[DFT-HSE06] triclinic V5P6O24Te in P1: calculated band gap = 0.3 eV